Computed values

DFT-PBEsol gives the band of the bend of OH bonded to Si (mixed with the Si-O stretch of OH bonded to Si; motion of the slab's own bonds; 5 modes per cell) at the reacting site after the step O-MoOCl3* + NH3 → O-MoOCl2(NH2)* + HCl (earlier: MoOCl4 binds at O-H and loses Cl as HCl) on α-cristobalite SiO2(101) with 4.9 single silanols per nm² (1.6 nm² cell) (remark: such values missed their lab check in r2SCAN+rVV10; the product may have lower forms) a mean harmonic wavenumber weighted by IR intensity of 981 cm⁻¹.